Calculated properties

Within r2SCAN+rVV10, isolated N adatom on an unsupported GaS monolayer (remark: the same atoms are lower as another defect; not checked against measurements) is found to have an E_f(q = 0), N₂ gas reference of 3.48 eV.
A Ga atom (bonded to 4 O at 1.79 to 1.91 Å) (the higher in coupling of 2 such) in amorphous InGaO_x (In/Ga = 1/5) (pristine structure from quench run 3) was studied in r2SCAN with semicore states (remark: such values missed their lab check; a learned potential made the glass), where its ⁷¹Ga C_Q equals 19.6 MHz.
Within r2SCAN with HSE06 band edges, a Cd_Sr center in Aurivillius-phase SBT (Cmc2₁) (remark: a further charge may be stable) is found to have an only thermodynamically stable charge state of 0.00 e.
Within r2SCAN ΔSCF on r2SCAN+rVV10 geometries, a surface Si atom (bonded to 3 N, and to O of the adsorbate; 0.3 Å below the adsorbate-free surface's top heavy atom; Si-N 1.61 to 1.78 Å, Si-adsorbate O 1.83 Å) beside intact adsorbed hexafluoroacetylacetone (enol) on clean β-Si₃N₄(0001) surface (adsorbate coverage of 0.67 per nm²) (remark: its lab check passed, but had no case like this; the surface is metastable, as it has a lower form; at best metastable, as a reacted form is lower) is found to have a Si 2p3/2 core-level binding energy (CLBE, from the surface's pre-adsorption vacuum level, aligned to one measured peak) of 107.36 eV, a ΔEB(Si 2p3/2) relative to the substrate line of 0.55 eV, a Si 2p3/2 core-level shift excluding final-state screening, relative to the same line of the substrate of 0.46 eV and a final-state term of ΔEB(Si 2p3/2) relative to the substrate peak of 0.09 eV.
Within LAK on r2SCAN geometries, a Zn atom (bonded to 4 O; 2.48 Å from the defect) at interstitial H (charge +1; as a hydroxyl; nearest metals Zn at 2.5 Å, In at 2.6 Å, In at 2.6 Å, Zn at 2.7 Å and In at 2.8 Å) in amorphous InZnO_x (In/Zn = 2/1) (remark: such values missed their lab check; a learned potential made the glass) is found to have a zinc-67 quadrupolar coupling C_Q of 23.7 MHz.
fluorinated monoclinic HfO2(001), with 7.6 bridging F per nm² (1.05 nm² cell) was studied in r2SCAN+rVV10, where its valence band edge of the top half of the slab, referenced to the vacuum level equals -8.10 eV and its lowest empty level of the top half of the slab, measured from vacuum equals -3.29 eV.
a layer of atomic F on the ferromagnetic Ni(111) surface (10.5 F atoms/nm²) was studied in RPBE on rescaled rev-vdW-DF2 geometries (remark: the same calculation in rev-vdW-DF2 missed its lab check on pure metals), where its mean adsorption energy per F atom, F taken from gaseous HF minus ½ H₂, negative if exothermic equals 0.16 eV.
Within r2SCAN on HSE06 geometries, the F_O-Si_Ge associate in hexagonal germanium oxide (charge 0, spin 1/2, about C1 symmetry, nucleus: O with 1 Si at 1.62 Å and 1 Ge at 1.75 Å, 3.49 Å from the atom with the most spin) (remark: this charge is never the stable one; in a test radical the isotropic part was over 25% off the all-electron value) is found to have an isotropic part of the ¹⁷O hyperfine tensor of -8.26 MHz and an A_dip(¹⁷O) (A∥ = A_iso + 2A_dip) of -0.60 MHz.
Within HSE06 on r2SCAN geometries, a Zn atom (bonded to 5 O; to 4 O without the defect; 3.91 Å from the defect) at interstitial H (charge +1; as a hydroxyl; nearest metals Zn at 2.3 Å, Ga at 2.5 Å, Zn at 2.5 Å, In at 2.7 Å and Ga at 2.9 Å) in amorphous In-Ga-Zn oxide (In:Ga:Zn = 2:1:2) (remark: such values missed their lab check; a learned potential made the glass; the sign means little, as η is near 1) is found to have a zinc-67 quadrupolar coupling C_Q of 14.0 MHz.
the reaction Si₂Cl₆* → SiCl₂SiCl₃* + Cl* on Co/Si-terminated CoSi(100) precovered with 6.8 Cl per nm² (lateral cell area: 1.17 nm²) was studied in harmonic transition-state theory on RPBE//rev-vdW-DF2 (remark: may be too fast, as any rise to the separated fragments isn't counted; the reactant is unbound in this method, so this means little), where its log10 of the rate constant of the forward reaction in s⁻¹ at 200 °C equals -31.7, its log10 of the rate constant of the forward reaction in s⁻¹ at 300 °C equals -24.2 and its log10 of the rate constant of the forward reaction in s⁻¹ at 400 °C equals -19.0.
Within PW6B95-D3(BJ)//ωB97X-D3(BJ), the gas-phase ligand exchange Zr(N(CH3)2)4 + Al(CH3)3 → Zr(N(CH3)2)3(CH3) + Al(N(CH3)2)(CH3)2 (remark: not checked against measurements) is found to have an enthalpy of reaction at 298 K of 4.3 kJ/mol.
Vanadium (V, which isn't a vacancy) on Ti's site in rutile TiO2 (P42/mnm) (charge 0, spin 1/2, about C2v symmetry, nucleus: O with 3 Ti at 1.93 to 2.00 Å, 5.45 Å from the atom with the most spin, mean of 4 alike) was studied in PBEsol on HSE06 geometries (remark: its structure isn't quite that of the measured centre; the sign means little, as η is near 1), where its oxygen-17 quadrupole coupling constant (QCC) equals 0.96 MHz.